Relaxed structures from a DFT study of the aqueous cleavage of the Si-N bond of Si(NH2)3-NH2 (a cluster model of silicon nitride) by HF2⁻; 1 further explicit water

They can include metastable forms and fragments. Learned potentials proposed many of the starting structures.

The reactants' complex (2 F, 11 H, 4 N, 1 O and 1 Si atoms, charge -1, singlet), relaxed in B3LYP-D4 in a continuum of water:
19
pbc="F F F"
N -0.405 -1.195 0.548
Si 0.586 -0.662 -0.751
N -0.483 0.362 -1.67
N 1.962 0.351 -0.528
N 1.24 -2.111 -1.407
F -0.557 0.884 4.035
F -1.957 0.822 2.207
O -1.325 2.417 0.142
H -0.969 -0.522 1.072
H -0.047 -1.917 1.17
H -1.384 -0.036 -1.933
H -0.082 0.83 -2.483
H 1.828 1.323 -0.258
H 2.792 -0.028 -0.076
H 1.949 -2.067 -2.135
H 0.646 -2.927 -1.532
H -1.202 0.856 3.192
H -1.022 1.746 -0.52
H -1.57 1.873 0.926

The products' complex (2 F, 11 H, 4 N, 1 O and 1 Si atoms, charge -1, singlet), relaxed in B3LYP-D4 in a continuum of water:
19
pbc="F F F"
N -0.845 -2.727 -0.575
Si -0.814 -1.002 -0.319
N -0.301 0.109 -1.6
N -1.28 -0.351 1.231
N 1.979 1.485 1.352
F -2.474 -0.877 -0.868
F 0.857 -1.116 0.239
O 0.136 2.645 -0.434
H 0.03 -3.237 -0.651
H -1.557 -3.128 -1.18
H 0.651 -0.025 -1.939
H -0.927 0.17 -2.401
H -2.153 0.164 1.305
H 0.808 2.356 0.24
H 2.981 1.624 1.205
H 1.758 0.522 1.076
H -0.097 1.784 -0.879
H -0.571 0.05 1.837
H 1.818 1.555 2.359

An intermediate (2 F, 11 H, 4 N, 1 O and 1 Si atoms, charge -1, singlet), relaxed in B3LYP-D4 in a continuum of water:
19
pbc="F F F"
N -1.197 0.647 -0.217
Si 0.132 -0.386 0.866
N 1.128 1.035 0.908
N -1.118 -0.726 2.031
N 0.32 -1.48 -0.507
F 1.305 -1.273 1.78
F -0.169 1.815 -2.445
O 1.616 -0.05 -2.601
H -1.985 0.065 -0.515
H -0.791 1.083 -1.084
H 1.896 1.091 1.57
H 0.793 1.959 0.651
H -0.852 -1.082 2.945
H -1.965 -0.168 2.095
H 1.275 -0.61 -1.857
H 0.763 -2.369 -0.282
H -1.606 1.412 0.327
H -0.51 -1.675 -1.066
H 0.964 0.71 -2.6

An intermediate (2 F, 11 H, 4 N, 1 O and 1 Si atoms, charge -1, singlet), relaxed in B3LYP-D4 in a continuum of water:
19
pbc="F F F"
N 1.029 0.931 1.159
Si 0.419 -0.613 0.635
N -0.353 -1.671 1.78
N 0.476 -1.012 -1.084
N -1.347 0.277 0.326
F 1.955 -1.359 0.92
F -1.102 2.534 -1.159
O 0.868 1.468 -2.451
H 2.037 1.044 1.227
H 0.601 1.794 0.832
H -1.359 -1.812 1.799
H 0.135 -2.51 2.08
H 1.156 -1.728 -1.336
H -0.404 -1.232 -1.55
H -1.758 0.58 1.213
H -2.036 -0.345 -0.107
H 0.118 1.944 -1.988
H -1.278 1.136 -0.279
H 0.844 0.577 -2.018
